Calculated properties

| compound | system | functional | calculated energy gap [eV] | measured |
|---|---|---|---|---|
| rutile (TiO2) | (110) facet, 6.5 Å thin film | PW91 | 2.4 | bulk TiO2 (rutile, P42/mnm): band gap 3.0 eV (bulk) |